Calculations on AlGa$_2$In$_3$Sb$_6$ [Cm, monoclinic] (-1.5% equibiaxial strain in (001)) with DFT (PBEsol) yield an E$_{strain}$ of 4.602 meV per atom and an average in-plane stress (tensile positive) of -1.563 GPa. Calculations on ZnSe (+2% equibiaxial strain in (001)) with PET-OMat-S+D3(BJ) (machine-learned potential) yield an E$_{strain}$ of 4.007 meV per atom and an average in-plane stress (tensile positive) of 1.382 GPa. Calculations on TiSiN$_2$O [Cc, monoclinic] (-1.2% equibiaxial strain in (010)) with MACE-MPA-0 (machine-learned potential) yield an E$_{strain}$ of 1.897 meV per atom and an average in-plane stress (tensile positive) of -1.683 GPa. Calculations on SnEuN$_2$ [P3m1, trigonal] (-1% equibiaxial strain in (10$\bar{1}$0)) with MACE-MPA-0 (machine-learned potential) yield an E$_{strain}$ of 0.360 meV per atom and an average in-plane stress (tensile positive) of -0.318 GPa. Calculations on CuInRb$_2$Cl$_6$ [Fm$\bar{3}$m, cubic] (+2.4% equibiaxial strain in (001)) with DFT (PBEsol) yield an E$_{strain}$ of 0.680 meV per atom and an average in-plane stress (tensile positive) of 0.397 GPa. Calculations on Ca$_3$SiO [Imma, orthorhombic] (-2% equibiaxial strain in (001)) with DFT (PBE) yield an E$_{strain}$ of 7.581 meV per atom and an average in-plane stress (tensile positive) of -2.846 GPa. Calculations on monoclinic Ag$_2$Te ([010], [100] shear strain component = +4.5%) with PET-OMAD-S (machine-learned potential) yield an E$_{strain}$ of 2.385 meV per atom and a shear stress σ$_s$ of 0.790 GPa. With PET-OMAD-S (machine-learned potential), we obtain for AlNbTiC [P$\bar{3}$m1, trigonal] (uniaxial [0001] strain of +3.6%) an E$_{strain}$ of 12.59 meV per atom and a σ (uniaxial, tension positive) of 7.986 GPa. Calculations on Pt4Pd3NiSi8 [Pm] (+3% biaxial strain in the (001) plane, other dimensions held) with DFT (r2SCAN) (remark: doubtful) yield an E$_{strain}$ of 30.37 meV per atom. Calculations on Sn$_3$Sr$_2$BaO$_9$ [P4/mmm, tetragonal] (+2.4% [110] uniaxial strain, lateral dimensions fixed) with DFT (PBEsol) yield an E$_{strain}$ of 6.101 meV per atom and a σ (uniaxial, tension positive) of 6.214 GPa. Calculations on GeSi2O6 [C222] (-1% biaxial strain in the (001) plane) with rigid-ion Morse (force field) yield an E$_{strain}$ of 1.229 meV per atom and an average in-plane stress (tensile positive) of -1.328 GPa. Calculations on WHfO$_4$ [P2$_1$, monoclinic] (uniaxial [100] strain of +3.6%) with DFT (PBE) yield an E$_{strain}$ of 10.59 meV per atom and a σ (uniaxial, tension positive) of 8.545 GPa.